Simulation summary

At the r²SCAN+rVV10 level, monoclinic C$_{13}$H$_{11}$BrN$_2$O$_3$S in P2$_1$ shows a nearest neighbours (H–N) of 1.02 Å, a nearest neighbours (H–O) of 1.02 Å, a nearest neighbours (C–H) of 1.08 Å, a nearest neighbours (C–N) of 1.29 Å, a nearest neighbours (C–O) of 1.34 Å and a nearest neighbours (C–C) of 1.38 Å.
According to r2SCAN, the 119Sn Mössbauer spectrum of Mg2CoSn2 in C2/c has an isomer shift against CaSnO3 or SnO2 (Sn) of 2.04 mm/s, a quadrupole splitting (Sn) of -1.94 mm/s, a field gradient Vzz (Sn) of 20.5 ×10²¹ V/m² and a field gradient's asymmetry (Sn) of 0.94.
According to r2SCAN, trigonal Pt$_6$AgZn$_{10}$ in P$\bar{3}$1m has a resistivity times mean free path along worst axis of 13.2 ×10⁻¹⁶ Ω m².
At the r2SCAN level, monoclinic Fe$_3$Pd$_2$Pt$_2$ in C2/m shows a states at Fermi level with spin-orbit coupling of 0.62 per eV per atom.
At the r²SCAN+U shifted to the HSE06 gap level, monoclinic FeV$_2$O$_6$ in C2/c shows a refractive index at long wavelengths of 2.24, an electronic permittivity of 5.02, a refractive index at 589 nm of 2.31, a birefringence at long wavelengths of 0.168, a birefringence at 589 nm of 0.169 and an onset of direct absorption at 1 per μm of 1.89 eV.
According to r²SCAN + SOC, rhombohedral CsBiSe$_2$ in R$\bar{3}$m has a valence spin splitting of 0.00 meV, a valence spin splitting coefficient α of 0.00 eV Å, a conduction spin splitting of 0.00 meV and a conduction spin splitting coefficient α of 0.00 eV Å.
According to r²SCAN+rVV10, C16H13N3O4S2 in P-1 has a mean electron effective mass of 30.00 m_e.
According to r2SCAN, tetragonal Pd$_2$AuAl$_2$ in P4/mbm has a mean interband ε2 from 800 to 2500 nm of 25.
At the r2SCAN level, orthorhombic Sc$_3$BBi in Cmmm shows a states at the Fermi level per eV per atom of its element (Sc 3d) of 0.65, a states at the Fermi level per eV per atom of its element (B 2p) of 0.11, a states at the Fermi level per eV per atom of its element (Bi 6s) of 0.007 and a states at the Fermi level per eV per atom of its element (Bi 6p) of 0.051.
At the r2SCAN level, ScPd2Au6 in C2/m shows a bulk modulus of 152 GPa.
At the r2SCAN level, tetragonal CaMg$_9$Ag$_2$ in I4$_1$/amd shows a mean Bader charge (Ca) of 1.36 e and a mean Bader charge (Ag) of -4.13 e.
At the HSE06 level, trigonal CsSmMnBr$_6$ in P312 (remark: 4f levels left out) shows a calculated least direct gap of 4.72 eV.
At the r2SCAN level, monoclinic YTiTaO$_6$ in P2$_1$/c shows an energy above hull of 0.0 meV/atom, a cohesive energy of 7.24 eV/atom, a density of 6.50 g/cm³ and a formation energy with spin-orbit coupling of -3.486 eV/atom.
At the r²SCAN+rVV10 level, monoclinic Na$_2$LaNdSe$_4$ in P2/m shows a volume of 27.4 Å³/atom.
According to r²SCAN+rVV10, K2Sc2UTe6 in C2/m has an energy above hull of 27 meV/atom, a cohesive energy of 4.18 eV/atom and a density of 4.97 g/cm³.
According to r²SCAN+rVV10, Sn5Sb4Te in Immm has an interband ε2 (3 eV) of 7.5 and an interband ε2 (5 eV) of 2.7.